[r2SCAN+U with the gap of HSE06, with independent particles] VTi2O5 (C2/c): extinction coefficient k of the film at 248 nm = 0.66, Re(ñ) of the film at 248 nm = 2.81
[Boltzmann equation in r2SCAN+rVV10] Ga2CuAsTe2 (I-4m2): r2SCAN BTE coherent share of κ_lat at 300 K = 0.39 %, max-to-min anisotropy ratio of the phonon thermal conductivity at 300 K from r²SCAN BTE calculations = 1.63, r2SCAN BTE phonon thermal conductivity κ_ph in the direction of poorest heat conduction at 300 K = 9.78 W m-1 K-1, mean relative spectral width of the phonon modes at 300 K from Boltzmann transport theory at the r²SCAN level = 0.77 %, direction-averaged lattice contribution to the thermal conductivity at 300 K from Boltzmann transport theory at the r2SCAN level = 13.88 W m-1 K-1
[DFT (r2SCAN)] geikielite (TiMgO3) (R-3): fully quasi-harmonic mean linear thermal expansivity at T = 300 K computed with r2SCAN = 8.4 ppm/°C, degree of cancellation of the positive thermal expansivity contribution by negative-γ phonon modes at T = 300 K (r2SCAN meta-GGA) = 0.00 % [experiment: linear thermal expansion coefficient 9.2 10⁻⁶/K (313 to 673 K, commercial dielectric ceramic grade)]
[hybrid DFT (HSE06)] GdCuO2 (R-3m): calculated E_g^dir = 3.99 eV